Formula & Space group & Case & Method & Result \\
\hline
ScNiBC & P4/nmm, #129 & - & r²SCAN & r2SCAN full-QHA average linear CTE at 300 K 7.6 10⁻⁶/K; percentage of the positive CTE contribution offset by negative-Grüneisen modes at 300 K (r2SCAN) 0.00 % \\
Zr$_{8}$Sn$_{4}$CN$_{3}$ & P$\bar{3}$m1, #164 & - & r²SCAN & mass per unit volume 7.47 g/cm^3; decomposition energy (negative if stable) 43 meV atom⁻¹; cohesion energy 6.17 eV atom⁻¹; density of states at the Fermi level 0.38 per eV per atom \\
B3 MgS & - & - & r²SCAN & m$_{h}$* along the heaviest direction 1.58 mₑ; energy separation between the highest and second-highest valence bands at the VBM k-point 0.00 eV; minimum energy spacing between the highest and second-highest valence bands near the band edge 0.00 eV; absolute VBM offset between spin channels 0.00 eV \\
intermetallic Mn$_{2}$Pd$_{5}$Cu(1 1 0) slab & I4/mmm, #139 & - & r²SCAN & surface energy per unit area 1.67 J/m2 \\
Tl2ZnSnTe4 & I-42m & - & r2SCAN+rVV10 & bulk modulus B 28 GPa \\
Cu$_{3}$ZnV$_{4}$O$_{14}$ (copper zinc vanadium oxide) & P1, #1 & - & Boltzmann equation in r2SCAN+U & proportion of κ$_{lat}$ due to intermode phonon tunnelling at 300 K (Boltzmann transport, r²SCAN+U) 38.79 %; average phonon linewidth-to-frequency ratio at 300 K from the Boltzmann transport equation with r2SCAN+U 4.89 % \\
intermetallic TiCuIn & Cmcm, #63 & - & r²SCAN & chroma √(a*² + b*²) 1; CIE 1976 lightness (L*) 75; a* value 0.00; b* (yellowness/blueness) 0.0; minimum ħω_p over polarizations 1.94 eV; plasma frequency anisotropy ω$_{p}$,mid/ω$_{p}$,max along the principal axes 0.72 \\
YIrGe2 & Immm & - & Meep, on r2SCAN & dense-line contrast of the mask 94.5 %; two-pitch best-focus delta of the mask 6.3 nm \\
intermetallic Pd$_{4}$Au & Immm, #71 & - & G0W0 from r2SCAN & inelastic lifetime τ of 2 eV electrons in the G0W0 approximation 7.0 fs; electron λ$_{inel}$ (2 eV, G₀W₀) 8.4 nm; electron λ$_{inel}$ (5 eV, G₀W₀) 2.9 nm; hot-hole lifetime at 2 eV (G0W0) 1.6 fs; hole λ$_{inel}$ (2 eV, G₀W₀) 0.5 nm \\
MnCo3Ge2 & Pmma & - & r²SCAN & maximum on-site magnetic moment 3.48 μ_B; J$_{s}$ 0.49 T; absolute spin polarisation at the Fermi level 19 %; energy change from FM to the most stable non-FM ordering -9 meV per magnetic atom \\
Ba$_{5}$B$_{4}$O$_{10}$F$_{2}$ & C2/c, #15 & - & r²SCAN & shear modulus μ 26 GPa; Young's modulus 69 GPa \\
intermetallic SrPtSn$_{3}$ & I4mm, #107 & wavelength: 827, thickness: 10 & r²SCAN & minimum ħω_p over polarizations 3.83 eV; plasma frequency anisotropy ω$_{p}$,mid/ω$_{p}$,max along the principal axes 1; reflectance R at λ = 827 nm 59 %; localized surface plasmon resonance quality factor −ε$_{1}$/ε$_{2}$ at 827 nm 0.03; CIE 1976 lightness (L*) 79; a* value 0.00 \\